Relaxed structures from a DFT study of interstitial H at the As core of the 90° Shockley partial in AlAs (F-43m)

They can include metastable forms and reference structures, such as a clean host or a free molecule. Learned potentials proposed many of the starting structures, and made any amorphous part.

The host after the guest has left (288 Al and 288 As atoms), relaxed in r2SCAN:
576
Lattice="19.6482 -19.728 0.0167 22.0094 19.728 -0.0284 0 0 16.0645" pbc="T T T"
As 20.418 -16.86 0.02
Al 22.72 -16.02 0.022
As 22.622 -13.559 0.012
Al 17.985 -12.747 0.013
As 10.975 -10.264 0.011
As 17.971 -10.284 0.008
Al 20.297 -9.458 0.008
As 20.348 -6.996 0.009
As 27.247 -6.99 0.002
Al 15.721 -6.16 0.001
Al 22.669 -6.163 0.004
Al 29.559 -6.211 0.011
Al 8.614 -6.116 0.016
As 29.647 -3.755 0.021
As 8.523 -3.661 0.023
As 15.856 -3.703 0
As 22.802 -3.703 0.005
Al 3.84 -2.863 0.022
Al 18.218 -2.883 0.004
Al 25.121 -2.859 -0.004
As 18.576 -0.44 -0.001
As 25.422 -0.404 -0.003
Al 7.927 0.41 0.047
As 21.179 2.862 -0.002
As 28.134 2.89 0.017
Al 16.676 3.743 -0.001
Al 23.502 3.708 0.002
As 16.746 6.185 -0.001
As 23.624 6.167 -0.003
As 30.601 6.156 0.03
Al 19.045 6.979 -0.007
Al 25.946 7 0.004
Al 32.948 6.975 -0.014
As 19.073 9.429 -0.011
As 25.994 9.462 -0.005
Al 14.458 10.223 0.001
Al 21.376 10.248 -0.006
Al 28.319 10.294 0.002
As 14.452 12.676 0.029
As 21.353 12.701 -0.002
As 28.301 12.757 -0.009
Al 23.65 13.553 -0.009
As 23.546 16.011 -0.005
Al 18.955 16.788 -0.003
Al 31.954 -3.005 0.143
As 38.353 -0.472 0.069
As 3.48 -0.415 0.102
Al 1.16 0.421 0.074
Al 30.508 3.685 0.085
Al 13.97 0.609 0.258
As 32.363 -0.588 0.528
Al 11.643 0.609 1.368
As 34.761 -0.601 1.452
As 12.264 -3.577 1.865
Al 35.156 -3.026 1.892
As 10.953 2.935 1.925
Al 34.16 3.556 1.938
As 16.959 -16.847 2.004
Al 19.275 -16.014 2.026
As 19.161 -13.56 2.019
As 26.056 -13.519 1.995
Al 14.457 -12.776 2.01
Al 21.476 -12.737 2.019
As 14.468 -10.292 2.009
As 21.45 -10.279 2.015
As 28.337 -10.269 1.996
Al 16.807 -9.459 2.018
Al 30.655 -9.52 2.003
Al 9.821 -9.389 2.025
Al 23.758 -9.447 2.014
As 30.659 -7.085 2.005
As 16.859 -6.99 2.024
As 23.798 -6.991 2.012
As 9.844 -6.898 2.021
Al 19.199 -6.171 2.019
Al 26.109 -6.18 2.006
Al 12.198 -6.062 1.953
As 5.046 -3.664 2.039
As 19.335 -3.709 2.026
As 26.209 -3.719 2.001
Al 21.674 -2.872 2.013
Al 28.514 -2.921 2.005
Al 14.71 -2.825 1.992
As 28.771 -0.458 1.963
As 21.972 -0.419 2.02
Al 17.541 0.394 2.041
Al 24.297 0.438 1.999
As 4.212 2.873 2.013
As 17.754 2.854 2.009
As 24.648 2.884 2.016
Al 20.055 3.686 2.012
Al 26.998 3.716 2.034
Al 6.477 3.761 1.972
Al 13.221 3.794 1.972
As 20.171 6.144 2.003
As 34.128 6.063 1.963
As 13.284 6.232 2
As 27.11 6.179 2.018
Al 8.706 7.017 1.959
Al 15.595 6.979 2.003
Al 22.478 6.983 2.009
Al 29.452 6.994 2.043
As 15.612 9.425 2.005
As 22.528 9.442 2.005
As 29.503 9.474 2.014
Al 17.914 10.225 1.996
Al 24.838 10.289 2.005
As 17.894 12.677 1.987
As 24.823 12.752 2.003
Al 20.182 13.518 1.996
Al 27.14 13.601 2.005
As 20.09 15.976 2.002
Al 22.363 16.841 2
As 22.037 19.296 2.029
Al 32.951 -6.299 2.078
Al 7.369 -2.784 2.069
As 15.264 -0.428 2.072
Al 4.662 0.432 2.087
Al 39.386 0.442 2.053
As 31.717 2.781 2.082
As 32.911 -3.857 2.183
As 7.036 -0.336 2.196
Al 31.033 0.396 2.354
As 11.782 -0.383 3.687
Al 35.759 0.406 3.699
As 36.29 -3.76 3.94
Al 11.208 -2.758 3.936
As 38.135 -0.432 3.945
Al 27.688 0.419 3.944
As 35.432 2.844 3.924
As 20.423 -16.853 4.04
Al 22.728 -16.023 4.042
As 15.662 -13.573 4.017
As 22.617 -13.568 4.029
Al 17.992 -12.747 4.025
Al 24.918 -12.742 4.021
As 10.986 -10.276 4.017
As 17.976 -10.285 4.023
As 24.881 -10.29 4.02
Al 20.3 -9.461 4.023
Al 27.186 -9.494 4.009
Al 13.313 -9.406 4.01
As 27.19 -7.054 4.014
As 20.35 -7.001 4.022
As 13.342 -6.916 3.994
Al 29.506 -6.34 4.011
Al 22.667 -6.167 4.019
Al 15.704 -6.131 4.031
Al 8.69 -5.995 4.034
As 29.496 -3.92 3.993
As 15.809 -3.665 4.044
As 22.797 -3.708 4.018
As 8.72 -3.481 4.049
Al 3.81 -2.867 4.038
Al 18.194 -2.866 4.036
Al 25.113 -2.878 4.01
As 3.454 -0.417 4.046
As 25.388 -0.421 4.007
Al 1.139 0.426 4.045
Al 14.084 0.387 4.047
As 28.186 2.85 4.032
As 14.308 2.861 3.968
As 21.187 2.861 4.022
As 7.547 3.017 4.009
Al 16.609 3.672 4.006
Al 23.506 3.709 4.024
Al 37.774 3.694 3.972
Al 9.851 3.787 3.956
As 16.712 6.132 4.008
As 30.629 6.117 4.049
As 9.845 6.233 3.963
As 23.635 6.17 4.016
Al 19.018 6.949 4.007
Al 12.145 7.014 4.006
Al 25.955 7.018 4.02
Al 32.974 6.959 3.981
As 19.059 9.405 3.998
As 12.147 9.452 4.011
As 26.018 9.487 4.012
Al 14.465 10.197 4.02
Al 21.358 10.249 4.007
Al 28.346 10.341 4.014
As 14.459 12.635 4.041
As 21.334 12.709 4.003
As 28.365 12.824 4.008
Al 16.728 13.5 3.975
Al 23.634 13.553 4.006
As 23.521 16.011 4.009
Al 18.897 16.841 3.964
As 18.561 -0.423 4.099
Al 20.895 0.409 4.06
Al 30.596 3.632 4.093
Al 31.711 -3.048 4.188
Al 8.031 0.62 4.296
As 31.179 -0.632 4.68
Al 10.357 0.604 5.4
As 34.821 -0.475 5.746
As 28.912 -0.608 5.801
Al 35.135 -2.945 5.931
As 10.963 2.941 5.944
As 16.927 -16.859 6.028
Al 19.254 -16.033 6.046
As 19.149 -13.573 6.04
As 26.047 -13.523 6.046
Al 14.5 -12.727 6.024
Al 21.466 -12.749 6.038
As 14.49 -10.257 6.017
As 21.44 -10.289 6.035
As 28.332 -10.275 6.02
Al 23.748 -9.459 6.027
Al 30.643 -9.504 6.038
Al 9.825 -9.392 6.023
Al 16.827 -9.446 6.031
As 30.643 -7.064 6.043
As 16.878 -6.985 6.027
As 23.782 -7.005 6.03
As 9.846 -6.902 6.034
Al 19.215 -6.168 6.034
Al 26.093 -6.21 6.026
Al 12.197 -6.062 6.024
As 26.172 -3.757 6.026
As 5.014 -3.691 6.038
As 19.358 -3.711 6.032
As 12.256 -3.574 6.029
Al 28.481 -3.03 5.994
Al 21.698 -2.874 6.037
Al 7.327 -2.798 6.043
As 22.045 -0.426 6.049
Al 24.362 0.433 6.04
Al 39.287 0.418 5.98
As 4.193 2.877 6.046
As 17.727 2.853 6.024
As 24.663 2.884 6.027
Al 13.252 3.725 5.985
Al 20.042 3.675 6.023
Al 27.009 3.711 6.015
Al 34.248 3.699 5.975
Al 6.471 3.756 6.044
As 20.164 6.134 6.013
As 13.277 6.179 6.003
As 27.118 6.176 6.021
As 34.181 6.164 5.987
Al 8.703 7.007 5.985
Al 15.585 6.954 6.017
Al 22.472 6.977 6.018
Al 29.456 7.003 6.03
As 15.61 9.4 6.022
As 22.521 9.437 6.011
As 29.504 9.48 6.018
Al 17.908 10.22 5.996
Al 24.831 10.281 6.016
As 17.886 12.674 5.969
As 24.809 12.742 6.012
Al 20.167 13.536 5.995
Al 27.125 13.583 6.01
As 20.051 16.002 5.976
Al 22.335 16.851 6.002
As 21.988 19.308 6.006
Al 32.951 -6.319 6.057
As 32.927 -3.881 6.1
Al 14.672 -2.801 6.073
As 6.731 -0.403 6.133
Al 4.451 0.417 6.104
Al 17.371 0.406 6.093
As 31.919 2.841 6.1
As 14.985 -0.354 6.197
Al 32.605 0.457 6.304
As 10.216 -0.406 7.696
Al 35.93 0.427 7.738
As 36.299 -3.827 7.908
Al 10.845 -2.785 7.944
As 15.662 -13.568 8.044
Al 17.99 -12.744 8.049
Al 24.903 -12.702 8.04
As 17.976 -10.28 8.046
As 24.889 -10.252 8.039
As 10.984 -10.248 8.035
Al 20.302 -9.456 8.046
Al 27.201 -9.453 8.028
Al 13.326 -9.43 8.031
As 13.376 -6.957 8.012
As 20.356 -6.993 8.047
As 27.231 -6.999 8.038
Al 15.729 -6.154 8.039
Al 22.679 -6.161 8.046
Al 29.541 -6.216 8.049
Al 8.616 -6.119 8.046
As 29.599 -3.751 8.043
As 15.866 -3.697 8.037
As 22.827 -3.697 8.049
Al 18.23 -2.878 8.046
Al 25.156 -2.863 8.046
As 38.208 -0.461 8.003
As 18.596 -0.436 8.042
As 25.597 -0.416 7.983
Al 20.921 0.408 8.044
Al 27.98 0.428 7.976
As 35.424 2.848 7.984
As 7.614 2.884 8.023
As 21.185 2.862 8.032
As 28.222 2.874 7.996
As 14.387 3.01 8.02
Al 16.672 3.746 8.033
Al 23.509 3.704 8.031
Al 37.754 3.696 8.014
Al 9.87 3.773 7.96
As 30.631 6.147 8.027
As 9.84 6.217 7.989
As 16.742 6.187 8.031
As 23.627 6.163 8.027
Al 12.147 6.987 8.013
Al 19.043 6.976 8.017
Al 25.951 6.993 8.028
Al 32.967 6.997 7.991
As 12.144 9.43 8.024
As 19.073 9.423 7.999
As 25.997 9.456 8.024
Al 14.459 10.188 8.031
Al 21.369 10.262 8.012
Al 28.321 10.294 8.026
As 14.446 12.628 8.044
As 21.339 12.72 7.997
As 28.303 12.756 8.021
Al 16.731 13.449 7.97
Al 23.636 13.567 8.016
As 23.517 16.029 8.014
Al 18.889 16.802 7.981
As 20.391 -16.867 8.071
Al 22.701 -16.03 8.065
As 22.609 -13.568 8.052
As 8.524 -3.664 8.056
Al 3.814 -2.855 8.053
As 3.384 -0.414 8.144
Al 1.023 0.403 8.109
Al 7.928 0.41 8.088
Al 30.601 3.67 8.052
Al 31.919 -3.06 8.15
Al 13.968 0.61 8.292
As 32.448 -0.649 8.516
Al 11.645 0.607 9.405
As 34.7 -0.656 9.544
As 12.267 -3.577 9.897
Al 35.184 -3.083 9.922
As 26.054 -13.515 10.031
As 14.474 -10.29 10.049
As 28.333 -10.26 10.035
Al 30.644 -9.499 10.046
Al 12.199 -6.061 9.987
Al 14.711 -2.823 10.024
As 22.072 -0.416 10.046
Al 24.441 0.419 10.023
As 4.213 2.874 10.045
As 10.953 2.932 9.96
As 17.755 2.859 10.04
As 24.68 2.875 10.028
Al 34.103 3.647 9.976
Al 20.057 3.692 10.041
Al 27.032 3.691 10.026
Al 6.477 3.764 10.006
Al 13.22 3.791 10.007
As 20.171 6.149 10.03
As 34.116 6.126 9.994
As 13.282 6.228 10.037
As 27.126 6.161 10.028
Al 8.703 7.024 9.996
Al 15.593 6.972 10.04
Al 22.478 6.988 10.033
Al 29.462 6.993 10.041
As 15.608 9.415 10.045
As 22.523 9.449 10.024
As 29.506 9.472 10.032
Al 17.916 10.196 10.007
Al 24.836 10.289 10.028
As 17.897 12.638 9.966
As 24.816 12.753 10.024
Al 20.174 13.501 10.004
Al 27.135 13.6 10.031
As 20.067 15.959 9.976
Al 22.33 16.837 10.024
As 16.896 -16.885 10.073
Al 19.236 -16.046 10.079
As 19.138 -13.586 10.061
Al 14.458 -12.775 10.053
Al 21.459 -12.749 10.059
As 21.448 -10.287 10.053
Al 16.811 -9.458 10.056
Al 9.823 -9.389 10.053
Al 23.759 -9.443 10.053
As 30.644 -7.056 10.057
As 16.868 -6.988 10.06
As 23.814 -6.984 10.053
As 9.845 -6.899 10.052
Al 32.961 -6.356 10.091
Al 19.209 -6.167 10.057
Al 26.126 -6.16 10.051
As 32.953 -3.934 10.148
As 5.036 -3.665 10.061
As 19.359 -3.704 10.063
As 26.259 -3.697 10.058
Al 21.705 -2.864 10.056
Al 28.573 -2.885 10.072
Al 7.362 -2.786 10.096
As 15.267 -0.427 10.102
As 28.917 -0.427 10.06
Al 4.634 0.428 10.102
Al 17.543 0.398 10.071
Al 39.143 0.394 10.087
As 31.7 2.847 10.098
As 21.865 19.284 10.103
As 7.014 -0.339 10.222
Al 31.201 0.434 10.307
As 11.79 -0.388 11.718
Al 34.527 0.417 11.776
As 36.37 -3.914 11.9
Al 13.311 -9.407 12.046
Al 27.214 -9.435 12.048
As 13.342 -6.917 12.028
Al 11.207 -2.76 11.966
As 35.225 2.788 11.976
As 14.311 2.859 12
As 21.197 2.865 12.044
As 7.55 3.019 12.038
Al 37.662 3.571 12.039
Al 16.61 3.675 12.039
Al 23.521 3.707 12.038
Al 9.852 3.79 11.988
As 16.713 6.133 12.045
As 9.846 6.237 11.995
As 23.639 6.17 12.035
Al 19.019 6.949 12.038
Al 12.144 7.017 12.039
Al 25.964 7.009 12.034
Al 32.958 6.977 12.025
As 19.058 9.403 12.026
As 12.145 9.456 12.042
As 26.018 9.48 12.033
Al 21.358 10.244 12.032
Al 28.347 10.333 12.038
As 21.329 12.703 12.022
As 28.362 12.818 12.033
Al 16.758 13.386 11.978
Al 23.63 13.545 12.03
As 23.513 16.004 12.024
Al 18.975 16.674 12.04
As 20.427 -16.859 12.071
Al 22.732 -16.017 12.071
As 15.606 -13.664 12.063
As 22.625 -13.559 12.062
Al 17.947 -12.792 12.065
Al 24.927 -12.718 12.054
As 10.982 -10.264 12.056
As 17.96 -10.319 12.058
As 24.908 -10.259 12.055
Al 20.289 -9.474 12.059
As 20.357 -7.008 12.058
As 27.255 -6.978 12.058
Al 22.678 -6.16 12.058
Al 29.566 -6.183 12.067
Al 15.704 -6.131 12.063
Al 8.688 -6 12.063
As 15.812 -3.664 12.074
As 22.834 -3.699 12.06
As 29.664 -3.718 12.082
As 8.719 -3.485 12.074
Al 3.803 -2.871 12.06
Al 18.197 -2.863 12.061
Al 25.161 -2.856 12.068
Al 31.97 -2.93 12.139
As 3.434 -0.421 12.059
As 18.578 -0.42 12.116
As 25.519 -0.406 12.071
Al 1.112 0.417 12.056
Al 14.087 0.386 12.077
Al 20.919 0.411 12.062
Al 27.862 0.438 12.102
As 28.164 2.886 12.067
Al 30.531 3.692 12.113
As 30.612 6.16 12.069
Al 14.462 10.193 12.062
As 14.459 12.629 12.084
As 38.208 -0.625 12.269
As 32.292 -0.466 12.3
Al 8.041 0.621 12.31
As 35.956 -0.64 13.424
Al 10.362 0.607 13.421
Al 35.394 -3.039 13.925
As 14.47 -10.292 14.047
As 28.357 -10.243 14.05
Al 24.344 0.437 14.046
As 10.966 2.942 13.974
Al 34.106 3.635 14.025
Al 13.255 3.724 14.016
Al 20.048 3.678 14.048
As 20.166 6.139 14.047
As 34.116 6.117 14.039
As 13.28 6.178 14.031
Al 8.715 7.031 14.013
Al 22.477 6.976 14.044
As 22.52 9.437 14.041
Al 17.915 10.203 14.038
Al 24.833 10.275 14.043
As 17.9 12.649 14.016
As 24.808 12.736 14.038
Al 27.125 13.577 14.037
Al 22.373 16.823 14.049
As 16.93 -16.912 14.058
Al 19.251 -16.038 14.07
As 19.146 -13.58 14.07
As 26.061 -13.508 14.074
Al 14.451 -12.774 14.06
Al 21.466 -12.744 14.068
As 21.45 -10.282 14.066
Al 16.808 -9.467 14.06
Al 30.667 -9.454 14.062
Al 9.82 -9.393 14.064
Al 23.762 -9.437 14.058
As 16.868 -7.001 14.056
As 23.816 -6.977 14.064
As 30.699 -6.999 14.069
As 9.842 -6.902 14.068
Al 19.206 -6.176 14.06
Al 33.007 -6.214 14.098
Al 12.194 -6.063 14.055
Al 26.131 -6.15 14.064
As 5.017 -3.696 14.059
As 19.35 -3.717 14.057
As 26.271 -3.687 14.074
As 33.068 -3.738 14.146
As 12.254 -3.575 14.059
Al 21.689 -2.875 14.057
Al 28.589 -2.86 14.09
Al 7.33 -2.802 14.066
Al 14.67 -2.801 14.1
As 6.748 -0.405 14.142
As 22.031 -0.426 14.06
As 29.004 -0.411 14.14
Al 4.475 0.419 14.105
Al 17.374 0.406 14.109
Al 39.444 0.38 14.142
As 4.207 2.881 14.068
As 17.732 2.853 14.052
As 24.651 2.889 14.057
Al 26.99 3.731 14.066
Al 6.481 3.768 14.07
As 27.108 6.19 14.055
Al 15.586 6.958 14.055
Al 29.446 7.009 14.074
As 15.61 9.405 14.066
As 29.499 9.484 14.054
Al 20.193 13.481 14.052
As 20.106 15.929 14.068
As 22.108 19.288 14.076
As 14.988 -0.354 14.224
As 31.707 2.86 14.158
Al 31.386 0.426 14.366
As 10.217 -0.402 15.719
Al 36.098 0.407 15.711
As 13.368 -6.964 16.04
As 36.365 -3.85 16.009
Al 10.844 -2.782 15.973
Al 27.74 0.45 16.036
As 35.428 2.797 15.957
Al 37.761 3.686 16.028
Al 9.871 3.775 15.988
As 9.845 6.221 16.015
Al 12.153 6.992 16.037
As 12.155 9.437 16.041
Al 16.76 13.437 16.028
As 15.654 -13.58 16.067
Al 24.914 -12.693 16.068
As 24.9 -10.244 16.067
Al 13.315 -9.439 16.059
Al 27.212 -9.444 16.057
Al 20.893 0.411 16.054
As 7.615 2.886 16.051
As 14.39 3.009 16.051
